DFT results

tetragonal V5MoAl2 (I4/mmm) / r2SCAN meta-GGA / Fermi-level density of states 0.56 per eV per atom
orthorhombic Cr2NiPd6 (Fmmm) / r2SCAN meta-GGA / Fermi-level density of states 0.88 per eV per atom
monoclinic Ti4CuSi4 (C2/m) / r2SCAN meta-GGA / Fermi-level density of states 0.45 per eV per atom
cubic Ba4Se (Pm-3m) / r²SCAN+rVV10 / Fermi-level density of states 1.07 per eV per atom